How well do first-principles methods describe ZnInGaS4 (I-4)?

Lattice constant c
- lab: 10.5 Å (defect chalcopyrite)
- calculated, r2SCAN: 10.8 Å
- calculated, HSE06: 11.1 Å

Lattice constant a
- lab: 5.3 Å (defect chalcopyrite)
- calculated, r2SCAN: 5.398 Å
- calculated, HSE06: 5.354 Å